1. NiSi2, open step along [11-2] on the (111) surface, fluorite structure, unreconstructed, terrace ending in a whole Si-Ni-Si layer, one layer high, from the vicinal (597) surface with terraces 13.3 Å wide, third lowest-energy edge termination in PBEsol at midway chemical potentials, whose least coordinated atom is Ni with 4 neighbours, with 1 fewer Si atom per period than the crystal and its terraces would have: RPBE on rescaled PBEsol geometries (remark: the same calculation in r2SCAN+rVV10 missed its lab check) ledge energy per edge period with μ at the mean of its pure-element bounds 945 meV, step line energy at the midpoint of the chemical potential range bounded by the pure elements 141.0 meV/Å, formation energy per step period at the chemical potential of elemental nickel 711 meV, formation energy per step period at the chemical potential of elemental silicon 1180 meV
2. cobalt (#194), ledge along [1-210] characteristic of vicinal planes tilted towards (10-10) from the (10-11) face, vicinal surface: (30-32), unreconstructed, step height: one layer, terrace width: 12.5 Å, terrace termination: short d12, edge termination: 2nd lowest PBEsol energy, min. CN: 6 (Co): RPBE on rescaled PBEsol geometries (remark: the same calculation in r2SCAN+rVV10 missed its lab check; depends on the convention for the terraces' area, here their perpendicular projection) ledge formation energy per edge repeat unit 386 meV, step energy per unit length 153.5 meV/Å
3. TiN (Fm-3m), open step along [11-2] on the N-ended (111) surface, unreconstructed, one layer high, from the vicinal (7 11 9) surface with terraces 13.4 Å wide, second lowest-energy edge termination in PBEsol at midway chemical potentials, whose least coordinated atom is N with 2 neighbours, stoichiometric: PBEsol (remark: the same calculation in r2SCAN+rVV10 missed its lab check; may include a rearrangement that the flat terrace's cell can't make; the unreconstructed terrace may be unstable against steps) ledge formation energy per edge repeat unit 963 meV, step energy per unit length 186.8 meV/Å